At the HISS level, a (10-10)-oriented Cu2Al surface (#164) (10.7 Å film) (remark: doubtful: it includes the strain energy of another functional's geometry) shows a γ_surf of 1.79 J/m2.

According to r2SCAN, the (110) surface of Ru2RhNi2Al5 (P4mm) (4.2 Å film) has a γ_surf of 2.20 J/m2.

According to TM, a (001)-oriented Mo3Zn2N surface (#213) (10.1 Å film) (remark: doubtful: it includes the strain energy of another functional's geometry) has a γ_surf of 2.91 J/m2.

According to PBEsol, the (101) surface of AuGaSe2 (P42/m) (8.8 Å film) has a γ_surf of 0.27 J/m2.

At the AM05 level, a (11-20)-oriented Ni2Cu2Al3 surface (#160) (4.0 Å film) (remark: doubtful: it includes the strain energy of another functional's geometry) shows a γ_surf of 1.88 J/m2.

At the rev-vdW-DF2 level, the (10-10) surface of Hf2N (P-3m1) (16.7 Å film) (remark: doubtful: it includes the strain energy of another functional's geometry) shows a γ_surf of 2.80 J/m2.

At the r2SCAN level, a (10-10)-oriented Sc4RhInGa2 surface (#166) (5.5 Å film) shows a γ_surf of 1.33 J/m2.

At the PET-OMat-S (machine-learned potential) level, a (010)-oriented La4AuBr5 surface (#12) (8.1 Å film) shows a γ_surf of 0.42 J/m2.

At the HSE12 level, a (001)-oriented LuSn2 surface (#63) (4.3 Å film) (remark: doubtful: it includes the strain energy of another functional's geometry) shows a γ_surf of 0.80 J/m2.

According to HISS, a (101)-oriented Ag7Cu3 surface (#123) (8.5 Å film) (remark: doubtful: it includes the strain energy of another functional's geometry) has a γ_surf of 1.10 J/m2.

According to HSE12, a (100)-oriented YCuO3 surface (#62) (9.3 Å film) (remark: doubtful: it includes the strain energy of another functional's geometry) has a γ_surf of 1.05 J/m2.

At the LDA level, a (100)-oriented HfCuGe2 surface (#129) (5.6 Å film) (remark: doubtful: it includes the strain energy of another functional's geometry) shows a γ_surf of 2.03 J/m2.

At the HSE06 level, a (10-10)-oriented La2IrAg surface (#166) (12.1 Å film) (remark: doubtful: it includes the strain energy of another functional's geometry) shows a γ_surf of 0.81 J/m2.

At the PBEsol level, a (001)-oriented MnGaGe surface (#139) (17.2 Å film) shows a γ_surf of 1.33 J/m2.

At the PBEsol level, the (001) face of celestite (SrSO4) (10.3 Å film) shows a γ_surf of 0.40 J/m2.

According to r²SCAN+D3(BJ)+SOC, a (010)-oriented Cd4HgSeTe4 surface (#8) (6.8 Å film) (remark: doubtful: it includes the strain energy of another functional's geometry) has a γ_surf of 0.37 J/m2.

At the AM05 level, a (110)-oriented AuAg5 surface (#123) (8.2 Å film) shows a γ_surf of 1.25 J/m2.

According to r2SCAN, the (101) surface of LuAgTe2 (P-421m) (7.7 Å film) has a γ_surf of 0.46 J/m2.

According to LDA, the (010) surface of Ca2NiCuSn4 (Amm2) (10.9 Å film) (remark: doubtful: it includes the strain energy of another functional's geometry) has a γ_surf of 0.85 J/m2.

At the HSE06 level, a (010)-oriented Ag2HgGeS3Se surface (#8) (4.0 Å film) shows a γ_surf of 0.33 J/m2.

At the PBEsol level, a (101)-oriented Pt4GaSn surface (#123) (3.4 Å film) shows a γ_surf of 1.40 J/m2.

According to r²SCAN+rVV10, the (100) surface of marcasite-type NiSe2 (Pnnm) (12.1 Å film) has a γ_surf of 0.95 J/m2.

At the PET-OMAD-S (machine-learned potential) level, the (010) surface of Ga3Al2N2P3 (Cm) (3.6 Å film) shows a γ_surf of 0.73 J/m2.

At the HSE06 level, the (100) surface of Co3Si (I4/mmm) (5.3 Å film) (remark: doubtful: it includes the strain energy of another functional's geometry) shows a γ_surf of 1.04 J/m2.